Computed values

the monoclinic BiScCa2O6(010) surface (P2_1/c) (5.8 Å thick) was studied in HSE06, where its conduction band minimum below the vacuum level equals 3.56 eV.